Simulation summary

Calculations on monoclinic CuRuNbTa (P2/m, No. 10) with WC yield a density of states within about 0.2 eV of the Fermi energy of 0.774 states/eV per atom, an average Fermi velocity of 4.605 10⁵ m/s, a direction-averaged Drude plasma frequency of 5.918 eV and an orientationally averaged ρλ figure of merit of 7.808 10⁻¹⁶ Ω m². With HSE06+D3(BJ), we obtain for trigonal Pt2TiSe6 (P-3m1, No. 164) (P = 2 GPa) a density of states within about 0.2 eV of the Fermi energy of 0.151 states/eV per atom. With HISS, we obtain for cubic CoRu7 (Fm-3m, No. 225) a density of states within about 0.2 eV of the Fermi energy of 0.745 states/eV per atom. With BEEF-vdW, we obtain for orthorhombic AuRuO3 (Pmmm, No. 47) a density of states within about 0.2 eV of the Fermi energy of 0.424 states/eV per atom. With rVV10, we obtain for tetragonal Au4ZrMg2Ge (P4/mmm, No. 123) (in the unit cell of Mg2ZrRh4Ge) a density of states within about 0.2 eV of the Fermi energy of 0.438 states/eV per atom. Calculations on tetragonal Rh4SrP3 (P4/mmm, No. 123) with SOGGA yield a density of states within about 0.2 eV of the Fermi energy of 0.339 states/eV per atom. With r²SCAN+rVV10, we obtain for CrPt2Pd (P4/mmm) a density of states within about 0.2 eV of the Fermi energy of 1.244 states/eV per atom, an average Fermi velocity of 3.059 10⁵ m/s, a spin polarization near the Fermi level of 43.38 % and a highest spin moment of any atom of 3.185 μ_B. Calculations on tetragonal Pd4S (P-42_1c, No. 114) (ε_[110] = +1%, uniaxial) with r²SCAN+D3(BJ) yield a density of states within about 0.2 eV of the Fermi energy of 0.490 states/eV per atom, an E(ε) − E(0) of 0.579 meV atom⁻¹ and a uniaxial stress (tension positive) of 1.291 GPa. Calculations on YCo2BSi (I4mm) (on the lattice of ScCo2BSi) with TM yield a density of states within about 0.2 eV of the Fermi energy of 0.364 states/eV per atom. With HSEsol, we obtain for ZrTe2 (R-3m) (at 1.5 GPa) a density of states within about 0.2 eV of the Fermi energy of 0.186 states/eV per atom and an average Fermi velocity of 5.273 10⁵ m/s. With rev-vdW-DF2, we obtain for MgLaGe2 (P4/mmm) a density of states within about 0.2 eV of the Fermi energy of 0.495 states/eV per atom and an average Fermi velocity of 6.843 10⁵ m/s. Calculations on MnCo5 (P-62m) with LDA (VWN) yield a density of states within about 0.2 eV of the Fermi energy of 1.772 states/eV per atom. With BLYP, we obtain for cubic GaNiP (F-43m, No. 216) a density of states within about 0.2 eV of the Fermi energy of 0.358 states/eV per atom and an average Fermi velocity of 6.208 10⁵ m/s. With DFT (r2SCAN), we obtain for CSi7 (Amm2) a density of states within about 0.2 eV of the Fermi energy of 0.058 states/eV per atom. Calculations on A15 Nb3Te with DFT (r2SCAN) yield a density of states within about 0.2 eV of the Fermi energy of 0.523 states/eV per atom. With DFT-PBEsol, we obtain for TiTa2Mo (F-43m) a density of states within about 0.2 eV of the Fermi energy of 1.456 states/eV per atom, an average Fermi velocity of 4.673 10⁵ m/s, a G_VRH of 51.83 GPa, a polycrystalline Young's modulus (Hill) of 142.9 GPa, an elastic stiffness constant C11 of 271.3 GPa and an elastic stiffness constant C12 of 159.0 GPa. With LDA+SOC, we obtain for cubic AlTe (Fm-3m, No. 225) (ε_[001] = +1.5%, uniaxial) a density of states within about 0.2 eV of the Fermi energy of 0.453 states/eV per atom and an average Fermi velocity of 9.547 10⁵ m/s. Calculations on Ta2NbRu (Fm-3m) with DFT (LDA) yield a density of states within about 0.2 eV of the Fermi energy of 0.602 states/eV per atom and an average Fermi velocity of 5.201 10⁵ m/s. With DFT-PBEsol, we obtain for Sc2Te3 (C2/c) (at 4 GPa) a density of states within about 0.2 eV of the Fermi energy of 0.131 states/eV per atom. Calculations on Li2Ga (Cmcm) with hybrid DFT (HSE06) yield a density of states within about 0.2 eV of the Fermi energy of 0.195 states/eV per atom. Calculations on cubic Ba (Im-3m, No. 229) ((001) biaxial strain, ε = +3%) with mBEEF yield a density of states within about 0.2 eV of the Fermi energy of 1.343 states/eV per atom, an average Fermi velocity of 3.488 10⁵ m/s, an E(ε) − E(0) of 2.947 meV atom⁻¹ and an avg. in-plane stress (+ = tension) of 0.320 GPa. With r²SCAN+D3(BJ)-ATM, we obtain for orthorhombic CuAgSc2 (Cmcm, No. 63) a density of states within about 0.2 eV of the Fermi energy of 0.668 states/eV per atom. Calculations on cubic Cu2Si (Fm-3m, No. 225) with WC yield a density of states within about 0.2 eV of the Fermi energy of 0.369 states/eV per atom and an average Fermi velocity of 10.61 10⁵ m/s. Calculations on CuSbS (Pmn21) with WC yield a density of states within about 0.2 eV of the Fermi energy of 0.345 states/eV per atom.